gas-phase oxidative addition Ir(C2H4)Cp + CH4 → IrH(C2H4)(CH3)Cp by ωB97X-D3(BJ) => singlet TS entropy with respect to the isolated reactants (step 2 of 2, 298 K, 1 bar) -146.3 J/(mol K), ΔZPE‡ relative to separated reactants (singlet path, step 2 of 2) 4.6 kJ/mol
bare (101̄0)-oriented β-Si₃N₄ surface, surface N atom (bonded to 3 Si; 2.0 Å below the adsorbate-free surface's top heavy atom; N-Si 1.75 to 1.77 Å) beside intact adsorbed aniline, adsorbed at a surface density of 0.76 × 10¹⁴ per cm² by PBEsol ΔSCF on r2SCAN+rVV10 geometries (remark: its lab check passed, but had no case like this; at best metastable, as a reacted form is lower; a bond of the surface opens) => N 1s core ionization energy (relative to the vacuum level of the surface with no adsorbate, calibrated using one experimental peak) 403.48 eV, N 1s relative binding energy (substrate line set to zero) -0.18 eV
bare Si0.5Ge0.5(100), with buckled dimers (p(2×2)), surface Si atom (bonded to Si and 2 Ge, and to Cl of the adsorbate; 0.6 Å below the adsorbate-free surface's top heavy atom) beside intact adsorbed AlMe2Cl, coverage 0.82 per nm² by PBEsol ΔSCF on r2SCAN+rVV10 geometries (remark: its lab check passed, but had no case like this; one random arrangement of the alloy; at best metastable, as a reacted form is lower) => Si 2p3/2 core ionization energy (relative to the vacuum level of the surface with no adsorbate, calibrated using one experimental peak) 104.87 eV, Si 2p3/2 relative binding energy (substrate line set to zero) 0.58 eV
the reaction CH2NH* → CH2N* + H* on Al/Cu-terminated η2-CuAl(001) (axes b < c < a) by RPBE//rev-vdW-DF2 (remark: not checked against measurements) => reaction energy E_rxn, non-interacting separate adsorbates 0.44 eV
a-In-Zn-O (cation ratio In:Zn = 1:2), Zn atom (bonded to 4 O; 3.61 Å from the defect) at an O vacancy holding two H (charge 0; as two H on metals; the missing O was bonded to 1 In and 3 Zn; nearest metals Zn at 1.9 Å, Zn at 2.0 Å, In at 2.1 Å, Zn at 2.7 Å and Zn at 2.9 Å) by LAK on r2SCAN geometries (remark: such values missed their lab check; a learned potential made the glass) => C_Q(⁶⁷Zn) -8.9 MHz
amorphous InGaZnO₄ with a low mass density of 4.75 g cm⁻³, 9 non-hydroxyl O atoms (those within 4 Å of the defect) at two interstitial H from a split H2 (charge 0; as one H on metal and a hydroxyl; the metals nearest to either H are In at 1.7 Å, Zn at 2.4 Å, Zn at 2.4 Å, In at 2.8 Å and Zn at 3.4 Å) by r2SCAN (remark: not checked against measurements; a learned potential made the glass; the structure isn't a minimum in HSE06) => average defect-induced change in the initial-state O 1s binding energy of the same atoms 0.12 eV
α-beryllium oxide, Ga at the Be position, charge state -1, free-carrier scattering neglected, defect concentration 1 × 10²⁰ cm⁻³, directionally averaged by r2SCAN + T-matrix and Boltzmann transport (remark: this method missed its lab check on dopants that give free carriers; the defect's scattering is probably a little low) => κ_L (300 K, boundary MFP 20 nm) 36.8 W/m·K, κ_L (300 K, boundary MFP 100 nm) 66.3 W/m·K, κ_L (300 K, boundary MFP 1000 nm) 89.9 W/m·K
single F atom inserted into amorphous W₆₄B₂₀N₁₆, one simulation cell, highest-energy saddle on the lowest-barrier system-spanning path, near neighbours W 2.02, 2.07, 2.31, 2.41 Å, without ZPE by RPBE on rescaled r2SCAN geometries (remark: not checked against measurements; a cell of the glass isn't fully settled; the settled glass's own saddles weren't calculated, which makes the barrier unsure; an unconverged hop may be higher; for H in metallic glasses such barriers are mostly above the measured ones; a learned potential made the glass) => E_a,perm (per atom, vs. F₂ gas) 1.06 eV
atomic Ni on NiSi₂(111), Si termination, precovered by 7.8 Si per nm², surface cell area 1.15 nm² by RPBE//rev-vdW-DF2 (remark: the same calculation in rev-vdW-DF2 missed its lab check on clean surfaces) => ΔE_f (reference: Ni(s)) -0.44 eV, adsorption energy penalty vs. the clean surface (positive = weaker binding) -0.04 eV
wurtzite AlN (space group P63mc), S on N's site next to S on N's site, charge -1, spin 1/2, about Cs symmetry, nucleus: N with 4 Al at 1.83 to 1.89 Å, 1.89 Å from the atom with the most spin, mean of 2 alike by HSE06 => ¹⁴N isotropic hyperfine coupling constant 39.2 MHz, ¹⁴N dipolar HFCC A_dip (A∥ = A_iso + 2A_dip) 2.01 MHz, ¹⁴N nuclear quadrupole coupling constant -0.55 MHz, η_EFG 0.57, N↑ − N↓ in the atom's Voronoi cell 0.056 electrons, site-projected net spin of s character (PAW sphere) 0.013 electrons
quartz-type germanium dioxide, pair made of a Ge vacancy and Hf at the Ge position, lowest-energy structure taken separately for each charge by DD-r2SCAN (remark: not checked against measurements) => (-1/0) level relative to the valence band maximum 3.89 eV
gas-phase oxidative addition Cu(hfac) + HCl → CuH(hfac)Cl, hfac: hexafluoroacetylacetonate by ωB97X-D3(BJ) (remark: a species has a lower, rearranged form; a species is a high-lying triplet, not what would really form) => ΔS_rxn at 298 K and 1 bar -117.3 J/(mol K), change in zero-point energy on reaction -7.0 kJ/mol